Computed values

formula & case & functional & remark & Si-H distance in the transition state (breaking bond) [Å] & magnitude of the transition state's imaginary frequency (rigid slab) [cm-1] & net Bader charge on the adsorbate in the transition state [e] & zero-point correction to the forward barrier [eV] \\
\hline
the reaction Si3H8* → SiH3SiHSiH3* + H* on Si-terminated tetragonal WSi2(112) precovered with 4.8 CH3 per nm² & 1.24 nm² cell & rev-vdW-DF2 & the barrier may be too high, as the path starts above the reactants' lowest state; the surface itself rearranges; the layer rearranges into a higher form than its reference, and a lower one may exist & 1.83 & 672 & -0.27 & -0.11 \\